Task: estimate the hybrid DFT (HSE06) result for SnSi2Ge6C [Cm].
Answer: mixing energy relative to SnSi8C and SnGe8C in the Cm structure 10.35 meV/atom